{"formula": "Ga3SiCN3", "sg": "Pm", "case": "zinc incorporated on the gallium sublattice (Zn_Ga)", "xc": "the study of a defect (r²SCAN, against HSE06's band edges)", "dopant formation energy at mid-gap [eV]": 1.20}
{"formula": "Cd2ZnS3", "sg": "Imm2", "case": "sodium incorporated on the cadmium sublattice (Na_Cd)", "xc": "the study of a defect (r²SCAN, against HSE06's band edges, with one trapped carrier's self-interaction removed)", "dopant formation energy at mid-gap [eV]": 0.52}
{"formula": "MgHfN2", "sg": "I4_1/amd", "case": "lithium incorporated on the magnesium sublattice (Li_Mg)", "xc": "the study of a defect (r²SCAN, against HSE06's band edges)", "dopant formation energy at mid-gap [eV]": 0.98}
{"formula": "ordered Mg0.125Zn0.875O", "sg": "P3m1", "case": "lithium incorporated on the zinc sublattice (Li_Zn)", "xc": "the study of a defect (r²SCAN, against HSE06's band edges, with one trapped carrier's self-interaction removed)", "dopant formation energy at mid-gap [eV]": 0.76}